gaseous ZrBr4, name: zirconium tetrabromide by ωB97X-D3(BJ) => zero-point energy 0.099 eV, lowest harmonic wavenumber 60 cm-1, highest harmonic wavenumber 337 cm-1
SrO termination of the clean tetragonal SrTiO₃(001) surface, etch step *OH + *OH → *O + H2O(g) (H2O forming from OH and a neighbouring OH; once the site has reacted with 2 HBr), 1.21 nm² cell by rev-vdW-DF2//r²SCAN+rVV10 (remark: not checked against measurements; the initial surface may have a lower form; the product is barely a minimum) => reaction energy (to the adsorbed products, before desorption) 0.35 eV